First-principles data

Ti2PtPdSi4 in Pm (at 5 GPa) was studied in PBE, where its DOS within ~0.2 eV of EF equals 0.424 states/eV per atom.